[PBEsol] lone antimony adatom on monolayer MoS2 (remark: not checked against measurements): Ead, free-atom reference (negative for exothermic adsorption) = -0.471 eV
[RPBE] single copper adatom on Co(0001) whose surface layer is a quarter Ge (remark: the same calculation in r2SCAN+rVV10 missed its lab check on metal adatoms; the added element's arrangement is assumed): Ead, free-atom reference (negative for exothermic adsorption) = -2.275 eV
[PBEsol] single ruthenium adatom on W(110) whose surface layer is a quarter Co (remark: the same calculation in r2SCAN+rVV10 missed its lab check on metal adatoms; the added element's arrangement is assumed): Ead, free-atom reference (negative for exothermic adsorption) = -7.559 eV
[RPBE] single molybdenum adatom on Ru(0001) whose surface layer is a quarter Ag (remark: the same calculation in r2SCAN+rVV10 missed its lab check on metal adatoms; the added element's arrangement is assumed): Ead, free-atom reference (negative for exothermic adsorption) = -5.127 eV